Q: What does DFT-r2SCAN give for Fr2AgF6 (I4/mmm)?
A: The ΔE_hull is 0.0 meV/atom, the mass per unit volume is 5.60 g/cm3 and the SOC-corrected formation energy is -1.994 eV per atom.

Task: estimate the DFT-r2SCAN result for orthorhombic Ir2Y3Ge2 (#57).
Answer: net spin magnetisation including spin-orbit coupling 0.54 μB per formula unit